{"compound": "amorphous In-Zn-O with In:Zn = 1:3", "system": "O atom (bonded to 1 In and 2 Zn; 2.68 Å from the defect) at an O vacancy holding two H (charge +2; as one H on metal and a hydroxyl; the missing O was bonded to 1 In and 3 Zn; nearest metals Zn at 1.9 Å, Zn at 1.9 Å, In at 2.4 Å, Zn at 2.5 Å and Zn at 3.0 Å)", "method": "DFT-r2SCAN", "remark": "not checked against measurements; a learned potential made the glass; without the cell's charged background, about 0.2 eV higher per unit of positive charge; with the core hole its sign may differ", "initial-state contribution to the O 1s binding energy shift from the average over O atoms in the defect-free film [eV]": -0.03, "initial-state oxygen 1s core-electron binding energy minus that of the same atom without the defect [eV]": 0.50}
{"compound": "a-InGaZnO₄", "system": "O atom (bonded to 1 Ga and 2 Zn; 3.39 Å from the defect) at interstitial H (charge +1; as a hydroxyl; nearest metals Zn at 2.3 Å, Zn at 2.3 Å, Zn at 2.6 Å, Zn at 2.6 Å and In at 2.8 Å)", "method": "DFT-r2SCAN", "remark": "not checked against measurements; a learned potential made the glass; without the cell's charged background, about 0.2 eV higher per unit of positive charge; with the core hole its sign may differ", "initial-state contribution to the O 1s binding energy shift from the average over O atoms in the defect-free film [eV]": -0.42, "initial-state oxygen 1s core-electron binding energy minus that of the same atom without the defect [eV]": 0.03}
{"compound": "amorphous indium gallium zinc oxide with an atomic ratio of In:Ga:Zn = 1:1:2", "system": "O atom (bonded to 1 In and 2 Zn; 3.97 Å from the defect) at interstitial H (charge +1; as a hydroxyl; nearest metals Zn at 2.4 Å, Zn at 2.6 Å, Zn at 2.9 Å, In at 2.9 Å and In at 3.4 Å)", "method": "DFT-r2SCAN", "remark": "not checked against measurements; a learned potential made the glass; without the cell's charged background, about 0.2 eV higher per unit of positive charge; with the core hole its sign may differ", "initial-state contribution to the O 1s binding energy shift from the average over O atoms in the defect-free film [eV]": -0.32, "initial-state oxygen 1s core-electron binding energy minus that of the same atom without the defect [eV]": 0.06}
{"compound": "amorphous In-Ga-Zn oxide (In:Ga:Zn = 2:1:1)", "system": "O atom (neighbours Zn at 1.92 Å (which has 4 O), In at 2.12 Å (5 O), In at 2.14 Å (6 O), In at 2.56 Å (6 O)), defect-free, quenched sample 2", "method": "DFT-r2SCAN", "remark": "not checked against measurements; a learned potential made the glass", "initial-state contribution to the O 1s binding energy shift from the average over O atoms in the defect-free film [eV]": -0.06}
{"compound": "amorphous In-Ga-O with In:Ga = 1:1", "system": "O atom (bonded to 1 In and 2 Ga; 3.79 Å from the defect) at interstitial H (charge -1; as a hydroxyl; nearest metals Ga at 2.5 Å, In at 2.7 Å, Ga at 2.8 Å, In at 3.1 Å and Ga at 3.3 Å)", "method": "DFT-r2SCAN", "remark": "not checked against measurements; a learned potential made the glass; it may ionize in a larger cell; metals trap two of the electrons, and in HSE06 such forms are almost never as stable as charge +1; includes a lasting rearrangement of the glass; without the cell's charged background, about 0.2 eV higher per unit of positive charge; with the core hole its sign may differ", "initial-state contribution to the O 1s binding energy shift from the average over O atoms in the defect-free film [eV]": 0.24, "initial-state oxygen 1s core-electron binding energy minus that of the same atom without the defect [eV]": 0.05}
{"compound": "amorphous In-Ga-Zn oxide (In:Ga:Zn = 1:1:4)", "system": "O atom (bonded to 2 In, 1 Ga and 1 Zn; 2.91 Å from the defect) at interstitial H (charge -1; as H on metal; nearest metals In at 1.8 Å, Ga at 2.4 Å, Zn at 2.6 Å, Zn at 2.7 Å and Ga at 3.3 Å)", "method": "DFT-r2SCAN", "remark": "not checked against measurements; a learned potential made the glass; usually not the lowest form at this charge; without the cell's charged background, about 0.2 eV higher per unit of positive charge; with the core hole its sign may differ", "initial-state contribution to the O 1s binding energy shift from the average over O atoms in the defect-free film [eV]": 0.43, "initial-state oxygen 1s core-electron binding energy minus that of the same atom without the defect [eV]": -0.06}
{"compound": "amorphous indium gallium zinc oxide with an atomic ratio of In:Ga:Zn = 4:1:1", "system": "O atom (bonded to 2 In and 2 Zn; 3.03 Å from the defect) at an O vacancy (charge 0; the missing O was bonded to 4 In; nearest metals In at 1.7 Å, In at 1.9 Å, In at 2.4 Å, In at 2.7 Å and In at 3.5 Å)", "method": "DFT-r2SCAN", "remark": "not checked against measurements; a learned potential made the glass; with the core hole its sign may differ", "initial-state contribution to the O 1s binding energy shift from the average over O atoms in the defect-free film [eV]": 0.25, "initial-state oxygen 1s core-electron binding energy minus that of the same atom without the defect [eV]": 0.20}
{"compound": "amorphous Ga-Zn oxide (Ga:Zn = 1:1)", "system": "O atom (bonded to 2 Ga and 1 Zn; 3.56 Å from the defect) at interstitial H (charge -1; as H on metal; nearest metals Ga at 1.6 Å, Ga at 2.2 Å, Ga at 3.0 Å, Zn at 3.1 Å and Zn at 3.3 Å)", "method": "DFT-r2SCAN", "remark": "not checked against measurements; a learned potential made the glass; usually not the lowest form at this charge; without the cell's charged background, about 0.2 eV higher per unit of positive charge; with the core hole its sign may differ", "initial-state contribution to the O 1s binding energy shift from the average over O atoms in the defect-free film [eV]": 0.31, "initial-state oxygen 1s core-electron binding energy minus that of the same atom without the defect [eV]": 0.02}
{"compound": "amorphous In-Zn oxide (In:Zn = 1:2)", "system": "O atom (bonded to 1 In and 3 Zn; 3.23 Å from the defect) at an O vacancy (charge 0; the missing O was bonded to 1 In and 3 Zn; nearest metals In at 1.3 Å, Zn at 1.7 Å, Zn at 2.4 Å, Zn at 2.6 Å and Zn at 3.5 Å)", "method": "DFT-r2SCAN", "remark": "not checked against measurements; a learned potential made the glass; with the core hole its sign may differ", "initial-state contribution to the O 1s binding energy shift from the average over O atoms in the defect-free film [eV]": -0.01, "initial-state oxygen 1s core-electron binding energy minus that of the same atom without the defect [eV]": -0.03}
{"compound": "amorphous indium gallium zinc oxide with an atomic ratio of In:Ga:Zn = 3:2:1", "system": "O atom (bonded to 2 In, 1 Ga and 1 Zn; 2.40 Å from the defect) at an O vacancy holding one H (charge +1; as H on metal; the missing O was bonded to 2 In and 2 Ga; nearest metals In at 2.0 Å, Ga at 2.3 Å, In at 2.3 Å, Ga at 2.4 Å and In at 2.9 Å)", "method": "DFT-r2SCAN", "remark": "not checked against measurements; a learned potential made the glass; without the cell's charged background, about 0.2 eV higher per unit of positive charge; with the core hole its sign may differ", "initial-state contribution to the O 1s binding energy shift from the average over O atoms in the defect-free film [eV]": 0.72, "initial-state oxygen 1s core-electron binding energy minus that of the same atom without the defect [eV]": 0.46}
{"compound": "amorphous indium gallium zinc oxide with an atomic ratio of In:Ga:Zn = 1:3:6", "system": "O atom (bonded to 1 In and 3 Zn; 2.68 Å from the defect) at interstitial H (charge -1; as H on metal; nearest metals Ga at 1.6 Å, Zn at 1.9 Å, Zn at 2.6 Å, Ga at 2.7 Å and Ga at 3.1 Å)", "method": "DFT-r2SCAN", "remark": "not checked against measurements; a learned potential made the glass; usually not the lowest form at this charge; without the cell's charged background, about 0.2 eV higher per unit of positive charge; with the core hole its sign may differ", "initial-state contribution to the O 1s binding energy shift from the average over O atoms in the defect-free film [eV]": -0.06, "initial-state oxygen 1s core-electron binding energy minus that of the same atom without the defect [eV]": -0.25}
{"compound": "amorphous indium gallium zinc oxide with an atomic ratio of In:Ga:Zn = 5:1:3", "system": "O atom (bonded to 1 In, 1 Ga and 2 Zn; to 1 Ga and 2 Zn without the defect; 3.39 Å from the defect) at interstitial H (charge -1; as a hydroxyl; nearest metals Zn at 2.5 Å, Zn at 2.6 Å, Zn at 2.6 Å, In at 2.9 Å and In at 2.9 Å)", "method": "DFT-r2SCAN", "remark": "not checked against measurements; a learned potential made the glass; metals trap two of the electrons, and in HSE06 such forms are almost never as stable as charge +1; includes a lasting rearrangement of the glass; without the cell's charged background, about 0.2 eV higher per unit of positive charge; with the core hole its sign may differ", "initial-state contribution to the O 1s binding energy shift from the average over O atoms in the defect-free film [eV]": 0.35, "initial-state oxygen 1s core-electron binding energy minus that of the same atom without the defect [eV]": -0.05}
{"compound": "amorphous In-Ga-Zn oxide (In:Ga:Zn = 3:1:2)", "system": "O atom (bonded to 1 In, 1 Ga and 2 Zn; 2.99 Å from the defect) at interstitial H (charge +1; as a hydroxyl; nearest metals Zn at 2.3 Å, Ga at 2.4 Å, Zn at 2.7 Å, In at 2.8 Å and Ga at 2.9 Å)", "method": "DFT-r2SCAN", "remark": "not checked against measurements; a learned potential made the glass; without the cell's charged background, about 0.2 eV higher per unit of positive charge; with the core hole its sign may differ", "initial-state contribution to the O 1s binding energy shift from the average over O atoms in the defect-free film [eV]": 0.31, "initial-state oxygen 1s core-electron binding energy minus that of the same atom without the defect [eV]": 0.06}
{"compound": "amorphous indium gallium zinc oxide with an atomic ratio of In:Ga:Zn = 1:3:2", "system": "O atom (bonded to 1 In, 1 Ga and 1 Zn; 3.66 Å from the defect) at interstitial H (charge +1; as a hydroxyl; nearest metals Ga at 2.4 Å, Zn at 2.5 Å, Ga at 2.9 Å, In at 3.0 Å and In at 3.0 Å)", "method": "DFT-r2SCAN", "remark": "not checked against measurements; a learned potential made the glass; without the cell's charged background, about 0.2 eV higher per unit of positive charge; with the core hole its sign may differ", "initial-state contribution to the O 1s binding energy shift from the average over O atoms in the defect-free film [eV]": 0.18, "initial-state oxygen 1s core-electron binding energy minus that of the same atom without the defect [eV]": 0.23}
{"compound": "a-In₂O₃", "system": "O atom (bonded to 3 In; 3.70 Å from the defect) at interstitial H (charge -1; as H on metal; nearest metals In at 1.8 Å, In at 2.0 Å, In at 3.1 Å, In at 3.4 Å and In at 3.4 Å)", "method": "DFT-r2SCAN", "remark": "not checked against measurements; a learned potential made the glass; usually not the lowest form at this charge; includes a lasting rearrangement of the glass; without the cell's charged background, about 0.2 eV higher per unit of positive charge; with the core hole its sign may differ", "initial-state contribution to the O 1s binding energy shift from the average over O atoms in the defect-free film [eV]": -0.20, "initial-state oxygen 1s core-electron binding energy minus that of the same atom without the defect [eV]": -0.09}
{"compound": "a-Ga₂O₃", "system": "O atom (bonded to 3 Ga; 3.98 Å from the defect) at an O vacancy holding one H (charge +1; as H on metal; the missing O was bonded to 3 Ga; nearest metals Ga at 1.7 Å, Ga at 2.0 Å, Ga at 2.0 Å, Ga at 2.9 Å and Ga at 3.1 Å)", "method": "DFT-r2SCAN", "remark": "not checked against measurements; a learned potential made the glass; without the cell's charged background, about 0.2 eV higher per unit of positive charge; with the core hole its sign may differ", "initial-state contribution to the O 1s binding energy shift from the average over O atoms in the defect-free film [eV]": 0.22, "initial-state oxygen 1s core-electron binding energy minus that of the same atom without the defect [eV]": 0.06}
{"compound": "amorphous indium gallium zinc oxide with an atomic ratio of In:Ga:Zn = 4:2:3", "system": "O atom (neighbours Ga at 1.85 Å (which has 4 O), Ga at 1.86 Å (4 O), In at 2.19 Å (6 O)), defect-free, quenched sample 5", "method": "DFT-r2SCAN", "remark": "not checked against measurements; a learned potential made the glass", "initial-state contribution to the O 1s binding energy shift from the average over O atoms in the defect-free film [eV]": -0.07}
{"compound": "amorphous In-Zn-O with In:Zn = 1:5", "system": "O atom (neighbours Zn at 1.95 Å (which has 4 O), Zn at 2.04 Å (5 O), In at 2.15 Å (5 O), In at 2.24 Å (4 O); 2.93 Å from the defect) at an O vacancy holding one H (charge -1; as H on metal; the missing O was bonded to 3 In; nearest metals In at 2.1 Å, In at 2.1 Å, In at 2.3 Å, In at 3.5 Å and Zn at 3.5 Å)", "method": "DFT-r2SCAN", "remark": "not checked against measurements; a learned potential made the glass; it may ionize in a larger cell; metals trap two of the electrons, and in HSE06 such forms are almost never as stable as charge +1; without the cell's charged background, about 0.2 eV higher per unit of positive charge; with the core hole its sign may differ", "initial-state contribution to the O 1s binding energy shift from the average over O atoms in the defect-free film [eV]": -0.17, "initial-state oxygen 1s core-electron binding energy minus that of the same atom without the defect [eV]": -0.25}
{"compound": "amorphous indium gallium zinc oxide with an atomic ratio of In:Ga:Zn = 2:1:2", "system": "O atom (bonded to 2 Ga and 1 Zn; 3.49 Å from the defect) at an O vacancy holding one H (charge -1; as H on metal; the missing O was bonded to 1 In, 1 Ga and 1 Zn; nearest metals Ga at 1.8 Å, Zn at 2.0 Å, In at 2.5 Å, Zn at 3.0 Å and Zn at 3.3 Å)", "method": "DFT-r2SCAN", "remark": "not checked against measurements; a learned potential made the glass; it may ionize in a larger cell; metals trap two of the electrons, and in HSE06 such forms are almost never as stable as charge +1; includes a lasting rearrangement of the glass; without the cell's charged background, about 0.2 eV higher per unit of positive charge; with the core hole its sign may differ", "initial-state contribution to the O 1s binding energy shift from the average over O atoms in the defect-free film [eV]": 0.07, "initial-state oxygen 1s core-electron binding energy minus that of the same atom without the defect [eV]": 0.39}